Calculated properties

1. monoclinic Zr9O2N4 (001) in C2/m: DFT-PBEsol surface energy per unit area 2.00 J/m2
2. ThCd3 in P63/mmc, (21-30) surface: DFT-r2SCAN surface energy per unit area 0.98 J/m2
3. orthorhombic ordered Sn0.25Ge0.75O2 (121) in Immm: DFT-r2SCAN surface energy per unit area 1.27 J/m2
4. hexagonal HoNiAl (10-10) in P-62m, non-spin-polarized: DFT-r2SCAN surface energy per unit area 1.59 J/m2
5. trigonal Ir3Si2 (10-13) in P-3m1: DFT (LDA) surface energy per unit area 2.60 J/m2
6. orthorhombic ZnGaAlO4 (001) in Imma: DFT-r2SCAN surface energy per unit area 1.44 J/m2
7. cubic CsInF3 (100) in Fm-3m: DFT-r2SCAN surface energy per unit area 0.18 J/m2
8. In7WSe20 in P1, (110) surface: r2SCAN+rVV10 surface energy per unit area 0.21 J/m2
9. triclinic ordered Sn0.2Ge0.8O2 (100) in P-1: DFT-r2SCAN surface energy per unit area 1.22 J/m2
10. KNa3Li12Si4O16 in I4/m, (001) surface, another cut: DFT-r2SCAN surface energy per unit area 2.81 J/m2
11. ScIn3Se6 in R3, (0001) surface: DFT-r2SCAN surface energy per unit area 0.15 J/m2
12. orthorhombic ZrVMo (101) in Imma: DFT-r2SCAN surface energy per unit area 2.49 J/m2
13. HoNi5Zn7 in Imm2, (001) surface, no spin: DFT-r2SCAN surface energy per unit area 1.45 J/m2
14. tetragonal CaPt4Ga2 (301) in P42/mnm: DFT-r2SCAN surface energy per unit area 1.44 J/m2
15. orthorhombic barium carbonate (101) in Pnma: r2SCAN+rVV10 surface energy per unit area 0.56 J/m2
16. cubic ordered Ga0.25Al0.75As (310) in P-43m: DFT-r2SCAN surface energy per unit area 1.05 J/m2
17. KCaBr3 in Pnma, (010) surface: r2SCAN+rVV10 surface energy per unit area 0.31 J/m2
18. orthorhombic La2Ni9Al (130) in Cmmm: DFT-r2SCAN surface energy per unit area 1.82 J/m2
19. hexagonal CsHgBi (11-22) in P63/mmc: RPBE (remark: perhaps lowered by a distortion) surface energy per unit area 0.13 J/m2
20. orthorhombic ScPd2Sn2 (101) in Pmmn: DFT-r2SCAN surface energy per unit area 1.04 J/m2
21. orthorhombic La2NiSb (101) in Pnma: r2SCAN+rVV10 surface energy per unit area 0.98 J/m2
22. tetragonal Hf3Sn (001) in I4/mmm: DFT-r2SCAN surface energy per unit area 1.68 J/m2
23. fcc titanium (100): DFT-r2SCAN surface energy per unit area 1.74 J/m2; vs lab value: Ti (phase not stated): mean surface energy 1.69 J/m² (at melting point)
24. triclinic Ag16In8B8OS31 (10-1) in P1: DFT-r2SCAN surface energy per unit area 0.27 J/m2
25. orthorhombic SrV3O7 (001) in Pmmn: r2SCAN+U surface energy per unit area 0.71 J/m2
26. cubic Ti3InO (211) in Pm-3m: DFT-r2SCAN surface energy per unit area 1.59 J/m2
27. MnCo2Ga8 in Cmmm, (100) surface: DFT-r2SCAN surface energy per unit area 1.03 J/m2
28. monoclinic Tl2ZrTe3 (20-1) in P21/m: r2SCAN+rVV10 surface energy per unit area 0.29 J/m2
29. monoclinic Rh16Pt7Ge (001) in Cm: DFT-r2SCAN surface energy per unit area 2.23 J/m2
30. hexagonal Nb2Ni3Ga (10-10) in P63/mmc: DFT-r2SCAN surface energy per unit area 2.40 J/m2
31. AgCuCdSiTe4 in I-4, (112) surface: r2SCAN+rVV10 surface energy per unit area 0.54 J/m2
32. triclinic Ga7Re(BF4)8 (1-31) in P1: DFT-r2SCAN surface energy per unit area 0.16 J/m2